{"compound": "film of YInO3(10-10) on CuInTe2(001)", "method": "r2SCAN+rVV10", "work per unit area to separate the interface into two free surfaces [J/m2]": 0.782, "shortest nearest-neighbor distance across the interface [Å]": 2.14, "interfacial dipole [eV]": -1.85}
{"compound": "film of GaAs(110) on SnS(100)", "method": "r2SCAN+rVV10", "work per unit area to separate the interface into two free surfaces [J/m2]": 0.333, "shortest nearest-neighbor distance across the interface [Å]": 2.35, "interfacial dipole [eV]": 0.999}
{"compound": "film of CdP2(010) on Sr3SiO(010)", "method": "r2SCAN+rVV10", "work per unit area to separate the interface into two free surfaces [J/m2]": 1.60, "shortest nearest-neighbor distance across the interface [Å]": 2.21, "interfacial dipole [eV]": 1.44}
{"compound": "film of LiI(100) on KNdTe2(10-14)", "method": "r2SCAN+rVV10", "work per unit area to separate the interface into two free surfaces [J/m2]": 0.296, "shortest nearest-neighbor distance across the interface [Å]": 2.82, "interfacial dipole [eV]": -0.0480}
{"compound": "film of CeO2(111) on Ag2ZnSiS4(010)", "method": "r2SCAN+rVV10", "work per unit area to separate the interface into two free surfaces [J/m2]": 0.792, "shortest nearest-neighbor distance across the interface [Å]": 1.94, "interfacial dipole [eV]": -1.03}
{"compound": "film of SiO2(100) [P41212] on hexagonal CdSe(11-20)", "method": "r2SCAN+rVV10", "work per unit area to separate the interface into two free surfaces [J/m2]": 1.04, "shortest nearest-neighbor distance across the interface [Å]": 2.15, "interfacial dipole [eV]": 2.46}
{"compound": "film of RbF(100) on RbYS2(10-11)", "method": "r2SCAN+rVV10", "work per unit area to separate the interface into two free surfaces [J/m2]": 0.246, "shortest nearest-neighbor distance across the interface [Å]": 2.61, "interfacial dipole [eV]": 0.198}
{"compound": "Im-3m Mo(110) on I41/amd HfSiO4(101), fit 2", "method": "r2SCAN+rVV10", "remark": "this method failed a lab check: work of separation", "work per unit area to separate the interface into two free surfaces [J/m2]": 2.10}
{"compound": "Im-3m Ta(110) on Pbcn CaB2O4(101)", "method": "r2SCAN+rVV10", "remark": "this method failed a lab check: work of separation", "work per unit area to separate the interface into two free surfaces [J/m2]": 1.22}
{"compound": "film of ZnAl2S4(110) on Y2Ti2O7(110)", "method": "r2SCAN+rVV10", "work per unit area to separate the interface into two free surfaces [J/m2]": 0.789, "shortest nearest-neighbor distance across the interface [Å]": 1.73, "interfacial dipole [eV]": 1.21}
{"compound": "film of MoSe2(0001) on BeS(110), fit 2", "method": "r2SCAN+rVV10", "work per unit area to separate the interface into two free surfaces [J/m2]": 0.234, "shortest nearest-neighbor distance across the interface [Å]": 3.46, "interfacial dipole [eV]": 0.0431}
{"compound": "film of CsBr(110) on cubic CdSe(110)", "method": "r2SCAN+rVV10", "work per unit area to separate the interface into two free surfaces [J/m2]": 0.360, "shortest nearest-neighbor distance across the interface [Å]": 3.03, "interfacial dipole [eV]": -2.09}
{"compound": "film of ZrTe2(0001) on NbSb2(001)", "method": "r2SCAN+rVV10", "work per unit area to separate the interface into two free surfaces [J/m2]": 1.25, "shortest nearest-neighbor distance across the interface [Å]": 2.76, "CPD [eV]": 1.25}
{"compound": "Mo(110) deposited on zircon-structured YVO4(100)", "method": "r2SCAN+rVV10", "remark": "this method failed a lab check: a work of adhesion's change between two substrates", "reversible work per unit area to separate the interface into two free surfaces [J/m2]": 1.46, "W_ad (capped at 2γ_metal) [J/m2]": 1.46, "contact angle θ [deg]": 125}
{"compound": "Fm-3m SrF2(110) on I-42d ZnSnP2(110)", "method": "r2SCAN+rVV10", "work per unit area to separate the interface into two free surfaces [J/m2]": 0.701, "shortest nearest-neighbor distance across the interface [Å]": 2.11, "interfacial dipole [eV]": -2.12}
{"compound": "P-3m1 Tm2O2S(0001) on Pmn21 Ag3PS4(010)", "method": "r2SCAN+rVV10", "work per unit area to separate the interface into two free surfaces [J/m2]": 0.658, "shortest nearest-neighbor distance across the interface [Å]": 2.32, "interfacial dipole [eV]": -0.734}